Computed values

| Crystal | Space group | Functional | Remark | ΔH_mix relative to Zn2PBr (P3m1) and Zn2PCl (P3m1) [meV atom⁻¹] |
|---|---|---|---|---|
| Br1 Cl2 P3 Zn6 | P31m | PET-OMat-S+D3(BJ) (machine-learned potential) | doubtful: the cell and its end members may not have kept one structure | -0.446 |
| Zn6P3Br2Cl | P31m | r2SCAN+D4+SOC | - | -0.416 |